Within harmonic transition-state theory on RPBE//rev-vdW-DF2, CH3N(C)CH2CH2N(CH)CH3* dissociation into CH3N(C)CH2CH2NCH3* and CH* on the Al/Ni-terminated NiAl(110) surface is found to have a log₁₀ of the forward rate constant k_f (s⁻¹) at 200 °C of 7.4, a log₁₀ of the forward rate constant k_f (s⁻¹) at 300 °C of 8.4, a log₁₀ of the forward rate constant k_f (s⁻¹) at 400 °C of 9.2 and a log10 k_b (s⁻¹ per site, unit coverages) at 300 °C of 6.8. Within harmonic transition-state theory on RPBE//rev-vdW-DF2, the bond scission of adsorbed MoOF that gives MoO* and F* on molybdenum (321) is found to have a log₁₀ of the forward rate constant k_f (s⁻¹) at 200 °C of 8.2, a log₁₀ of the forward rate constant k_f (s⁻¹) at 300 °C of 9.0, a log₁₀ of the forward rate constant k_f (s⁻¹) at 400 °C of 9.6 and a log10 k_b (s⁻¹ per site, unit coverages) at 300 °C of 3.8. Within harmonic transition-state theory on r2SCAN+rVV10//rev-vdW-DF2, the dissociation of MoO2(HBr)(NH)* into MoO2(NH)* and HBr* on Mo/N-terminated β-Mo2N(001) (remark: the same calculation in rev-vdW-DF2 missed its lab check on barriers; only an estimate, as no saddle converged) is found to have a log₁₀ of the forward rate constant k_f (s⁻¹) at 200 °C of 6.9, a log₁₀ of the forward rate constant k_f (s⁻¹) at 300 °C of 8.0, a log₁₀ of the forward rate constant k_f (s⁻¹) at 400 °C of 8.8 and a log10 k_b (s⁻¹ per site, unit coverages) at 300 °C of 6.5. the reaction SiH4* + F* → SiH3* + HF* on Si-terminated C54-TiSi2(111) was studied in harmonic transition-state theory on RPBE//rev-vdW-DF2 (remark: a pose with a barely broken bond is lower; the barrier may be far too high, as the path may not begin at the reactant's lowest pose), where its log10(k_f/s⁻¹) at 200 °C, per site at unit coverages equals -8.4, its log10(k_f/s⁻¹) at 300 °C, per site at unit coverages equals -5.1 and its log10(k_f/s⁻¹) at 400 °C, per site at unit coverages equals -2.9.